a free-standing (0001) film of 10 cation layers cut from wurtzite (P63mc) GaN, 2×2 cell, with 3 × (OH⁻ added on the positive face and H⁺ added on the negative face) per 35 Å² cell / r2SCAN+rVV10 (remark: not checked against measurements) / mean bond length of N bound to 3 cations (at the polarization's negative face) 1.88 Å / mean Bader charge of N bound to 3 cations (at the polarization's negative face) -1.60 e / mean bond length of NH bound to 3 cations (at the polarization's negative face) 1.96 Å / mean Bader charge of NH bound to 3 cations (at the polarization's negative face) -1.10 e
free-standing wurtzite (P6_3mc) AlN(11-20) slab with 12 cation layers, zero adsorbate coverage / r2SCAN+rVV10 (remark: not checked against measurements) / mean bond length of N bound to 3 cations (at the surface) 1.81 Å / mean Bader charge of N bound to 3 cations (at the surface) -2.34 e
freestanding (110)-oriented HfO2 thin film 8 cation layers thick, cut from the ferroelectric orthorhombic Pca2_1 phase, polar axis: c, substitution: 3 O → 2 N, substitutions per face per cell: 1, cell area: 36 Å² / r2SCAN+rVV10 (remark: not checked against measurements) / mean bond length of N bound to 3 cations (at the surface) 2.13 Å / mean Bader charge of N bound to 3 cations (at the surface) -1.77 e / mean bond length of O bound to 3 cations (at the surface) 2.10 Å / mean Bader charge of O bound to 3 cations (at the surface) -1.31 e